orthorhombic Tb2CuGe6 in Amm2 | r2SCAN | Fermi-level density of states: 0.21 per eV per atom
Zr4CoZn3 in P4/mmm | r2SCAN | Fermi-level density of states: 0.50 per eV per atom
YCuGa in Pnma | r2SCAN | Fermi-level density of states: 0.51 per eV per atom
orthorhombic Ca2YAg3 in Cmmm | r2SCAN | Fermi-level density of states: 0.65 per eV per atom